triclinic Cu4NiSi2S7 [P1, #1], substitutional Ga on the Si site (Ga_{Si}), on 1 of 4 sublattice sites; PBEsol+DMFT; largest lasting moment of a d shell in the paramagnet 0.628 μB; largest instantaneous moment of a d shell 1.084 μB
tetragonal CoPt9Sn2 [P4/mmm, #123], neutral antisite Pt on the Sn sublattice (Pt_{Sn}), 24 atoms per supercell; PBEsol+DMFT (remark: not the ground state); largest lasting moment of a d shell in the paramagnet 1.849 μB; largest instantaneous moment of a d shell 2.014 μB
Ta2VO6 [P42/mnm], Ga substituting for V, 1 in 4; PBEsol+DMFT (remark: not the ground state); largest lasting moment of a d shell in the paramagnet 2.887 μB; largest instantaneous moment of a d shell 2.994 μB
tetragonal BaSrMn2O5 [P4/mmm, #123], substitutional Zn on the Mn site (Zn_{Mn}), on 1 of 8 sublattice sites; PBEsol+DMFT (remark: not the ground state); largest lasting moment of a d shell in the paramagnet 3.836 μB; largest instantaneous moment of a d shell 3.930 μB